Within PBE0-D3(BJ), the gas-phase reaction [ZnHBr]2 → 2 ZnHBr (remark: not checked against measurements) is found to have a 298 K dissociation enthalpy of 72.3 kJ mol⁻¹ and a reaction entropy at 298 K and 1 bar of 132 J/(mol K). Within ωB97M-V//PBE0-D3(BJ), the gas-phase reaction [AlH2(NEt2)]2 → 2 AlH2(NEt2) (remark: not checked against measurements) is found to have a 298 K dissociation enthalpy of 238.0 kJ mol⁻¹, a Gibbs free energy change of the reaction at 298 K and 1 bar of 173 kJ mol⁻¹, a Gibbs free energy change of the reaction at 500 K and 1 bar of 129 kJ mol⁻¹ and a Gibbs free energy change of the reaction at 700 K and 1 bar of 86 kJ mol⁻¹. Within CCSD(T)//PBE0-D3(BJ), the gas-phase reaction [In(OH)]2 → 2 In(OH) (remark: not checked against measurements) is found to have a 298 K dissociation enthalpy of 152.0 kJ mol⁻¹. Within r²SCAN-D4//PBE0-D3(BJ), the gas-phase reaction [Hf(OMe)4]2 → 2 Hf(OMe)4 (remark: not checked against measurements) is found to have a 298 K dissociation enthalpy of 138.8 kJ mol⁻¹. Within PBE0-D3(BJ), the gas-phase reaction [BBr3]2 → 2 BBr3 (remark: not checked against measurements; the dimer is a loose pair) is found to have a 298 K dissociation enthalpy of 10.9 kJ mol⁻¹ and a reaction entropy at 298 K and 1 bar of 138 J/(mol K). Within ωB97M(2)//PBE0-D3(BJ), the gas-phase reaction [InHMe2]2 → 2 InHMe2 (remark: not checked against measurements) is found to have a 298 K dissociation enthalpy of 98.3 kJ mol⁻¹. Within r²SCAN-D4//PBE0-D3(BJ), the gas-phase reaction [MoI4]2 → 2 MoI4 (remark: not checked against measurements; a ground state's spin is unsure) is found to have a 298 K dissociation enthalpy of 23.8 kJ mol⁻¹. Within optB88-vdW//PBE0-D3(BJ), the gas-phase reaction Sc2Br6 → 2 ScBr3 (remark: not checked against measurements) is found to have a Δ_dissH(298 K) of 186.5 kJ mol⁻¹.